[HSE06] coherently strained Si₀.₅Ge₀.₅ on (001) silicon, Ge atom (bonded to 1 Si at 2.43 Å and 2 Ge at 2.46 to 2.61 Å; 2.0 Å from the defect's centre; 4.9 Å into the Si0.5Ge0.5 from the interface) at a Si vacancy (charge -1; spin moment 1 μB; 3.5 Å into the Si0.5Ge0.5 from the interface) in a stack (remark: one small model of the interface): q_IAO(Ge) in the ground state = -0.01 e